When a C atom occupying an O lattice site next to a Si atom occupying a Zr lattice site (C_O–Si_Zr) in monoclinic ZrO2 (P21/c) (charge +3, spin 1/2, on the O site with 3 Zr at a mean 2.09 Å, about C1 symmetry, nucleus: Zr with 7 O at 2.05 to 2.46 Å, 3.21 Å from the atom with the most spin) is calculated with DD-PBE0 on HSE06 geometries, the ⁹¹Zr nuclear quadrupole coupling constant (NQCC) is -37.5 MHz and the Voronoi spin population of the atom is 0.015 electrons.